DFT results

clean Si(001)-(2×1) surface, band of the scissor of SnH2 bonded to Ge (one mode per cell) at the reacting site after the step SnH4(g) → SnH3* + H* (at neighbouring atoms of two dimers in one row (bare Si and bare Ge)), 2.4 nm² cell
functional: PBEsol
remark: not checked against measurements; the product may have lower forms; rough, from few k-points
absolute IR intensity A per cell (E ∥ surface, both directions summed): 230 km/mol

a-SiO2 terminated by OH at an areal density of 4.1 nm⁻², band of the Si-O stretch of O bonded to Hf and Si (one mode per cell) at the reacting site after the step O-H* + O-Hf(OMe)3* → (O)2Hf(OMe)2* + MeOH (earlier: Hf(OMe)4 monomer binds at O-H and loses OMe as MeOH), 1.5 nm² cell
functional: r²SCAN+rVV10
remark: not checked against measurements; one small patch, and a learned potential made the glass; the product may have lower forms
out-of-plane IR intensity per cell: 53 km/mol